Simulation summary

| Compound | Space group | Case | Functional | Remark | Result |
|---|---|---|---|---|---|
| IrAl | P3m1 | - | optB86b-vdW | - | density of states within about 0.2 eV of the Fermi level 0.519 states/eV per atom |
| NbMoN2 (niobium molybdenum nitride) | P-3m1 | +1% biaxial strain in the (10-10) plane | GGA-PBE | - | density of states within about 0.2 eV of the Fermi level 0.392 states/eV per atom; mean Fermi velocity 6.000 10⁵ m/s |
| TaWMo3P5 (tantalum tungsten molybdenum phosphide) | P3m1 | -2.4% biaxial strain in the (10-10) plane, other dimensions held | GGA-PBEsol | - | density of states within about 0.2 eV of the Fermi level 0.378 states/eV per atom; energy relative to the unstrained cell 33.92 meV/atom; mean in-plane stress, positive in tension -16.27 GPa |
| Sn7Si (tin silicide) | Cm | - | r²SCAN | doubtful | density of states within about 0.2 eV of the Fermi level 0.042 states/eV per atom |
| CoPtB2 (cobalt platinum boride) | Amm2 | - | r²SCAN | - | density of states within about 0.2 eV of the Fermi level 0.426 states/eV per atom; mean Fermi velocity 4.053 10⁵ m/s |
| intermetallic NbMoNi6 | P-6m2 | - | DFT-LDA | - | density of states within about 0.2 eV of the Fermi level 0.660 states/eV per atom |
| CdI2-type rhodium ditelluride | - | -1.2% biaxial strain in the (0001) plane | GGA-PBEsol | - | density of states within about 0.2 eV of the Fermi level 0.519 states/eV per atom; mean Fermi velocity 6.563 10⁵ m/s; energy relative to the unstrained cell 2.876 meV/atom; mean in-plane stress, positive in tension -1.722 GPa |
| Fe2GaAs (iron gallium arsenide) | P21 | -2% biaxial strain in the (001) plane | DFT-LDA | - | density of states within about 0.2 eV of the Fermi level 1.066 states/eV per atom; energy relative to the unstrained cell 10.01 meV/atom; mean in-plane stress, positive in tension -6.957 GPa |
| GeSb2Se4 | R-3m | +3.38% shear strain between [11-20] and [0001] | GGA-PBEsol | doubtful | density of states within about 0.2 eV of the Fermi level 0.354 states/eV per atom |
| dinickel germanide | P63/mmc | +1% biaxial strain in the (0001) plane | GGA-PBE | - | density of states within about 0.2 eV of the Fermi level 0.638 states/eV per atom; energy relative to the unstrained cell 2.629 meV/atom; mean in-plane stress, positive in tension 3.840 GPa |
| VW2N3 | Amm2 | +2.25% shear strain between [010] and [100] | r²SCAN | - | density of states within about 0.2 eV of the Fermi level 0.495 states/eV per atom; energy relative to the unstrained cell 2.811 meV/atom; shear stress 4.059 GPa |
| ZrTaWSi6 | P2 | -0.75% uniaxial strain along [010] | GGA-PBEsol | - | density of states within about 0.2 eV of the Fermi level 0.305 states/eV per atom; energy relative to the unstrained cell 1.135 meV/atom; uniaxial stress, positive in tension -3.366 GPa |
| intermetallic NbCr | Cmmm | - | GGA-PBEsol | - | density of states within about 0.2 eV of the Fermi level 0.778 states/eV per atom; mean Fermi velocity 5.663 10⁵ m/s |
| Na2Au2PbGe | Cm | +3% biaxial strain in the (001) plane | PBE+D3(BJ) | - | density of states within about 0.2 eV of the Fermi level 0.279 states/eV per atom |
| Ba2VCrO6 (barium vanadium chromium oxide) | P4/mmm | - | GGA-PBEsol | - | density of states within about 0.2 eV of the Fermi level 0.442 states/eV per atom; spin polarisation near the Fermi level 38.06 %; largest spin moment on one atom 2.044 μB |
| intermetallic Mo2Co | Fm-3m | - | DFT-LDA | - | density of states within about 0.2 eV of the Fermi level 1.233 states/eV per atom |